Computed values

HSE06 on r2SCAN+rVV10 geometries predicts that Pca2₁ Hf0.5Zr0.5O2 with 3.12% Ba on cation sites, compensated by vacancies on 1.56% of O sites ((111) film biaxially strained by +2%, one Zr16Hf15BaO63 SQS, P reversal in 32 f.u., lowest path found, path unconstrained) (remark: not checked against measurements; the saddle is unconfirmed) has a switching barrier of 23.1 meV per formula unit.
r2SCAN+rVV10 predicts that cation-deficient wurtzite AlN with 2.08% of cation sites vacant to compensate Zr on 6.25% of cation sites ((0001)-oriented film at -3% epitaxial strain, biaxial, one Al44Zr3N48 special quasirandom structure, uniform switching through the hexagonal layered (h-BN-type) phase) (remark: not checked against measurements) has a switching barrier of 552.5 meV per formula unit, an energy of the reversed state relative to the start, with the dopants left in place of 0.1 meV per formula unit and a spontaneous polarization (half the charge switched along c) of 142.6 μC/cm².
HSE06 on r2SCAN+rVV10 geometries gives cation-deficient wurtzite ZnO with 2.08% of cation sites vacant to compensate Zr on 2.08% of cation sites (fully relaxed, one Zn46ZrO48 SQS, lowest unconstrained polarization switching pathway found for 48 f.u.) (remark: not checked against measurements) a switching barrier of 42.7 meV per formula unit.
DFT (PBEsol) predicts that polar orthorhombic (Pca21) Hf0.5Zr0.5O2 with Y on 6.25% of the cation sites and P on 6.25% of the cation sites (stress-free, one quasi-random Hf14Zr14Y2P2O64 cell, uniform polarization reversal with oxygen crossing the cation planes, through Pbcm) (remark: not checked against measurements) has a switching barrier of 149.9 meV per formula unit, an energy of the reversed state relative to the start, with the dopants left in place of 8.0 meV per formula unit and a spontaneous polarization (half the charge switched along c) of 81.1 μC/cm².